Calculated properties

With r²SCAN, we obtain for a neutral Au_Pd center in Ba-Pd-Au compound Ba3Pd4Au4 (I-42m) (supercell size: 33 atoms, reference: pure elements) (remark: doubtful: it includes the strain energy of another functional's geometry) a formation energy of -0.02 eV. Calculations on a neutral V_In center in Cu2InAlO4 (copper indium aluminum oxide) (C2/m) (supercell size: 32 atoms, reference: pure elements) with r²SCAN yield a formation energy of 5.06 eV. Calculations on a neutral V_Zr center (site 1 of 2) in Zr3Pd4Sb4 (zirconium palladium antimonide) (I-42m) (supercell size: 33 atoms, reference: pure elements) with r²SCAN yield a formation energy of 4.24 eV. Calculations on a neutral Ba interstitial in BaYAgS2Se (Cmcm) (36-atom cell, from the pure elements) with GGA-PBEsol (remark: doubtful) yield a formation energy of 1.52 eV.